Calculated properties

With r2SCAN+rVV10, we obtain for the bismuth gold scandium oxide BiAuSc2O6 (Imma) a volume of 13.1 Å³/atom.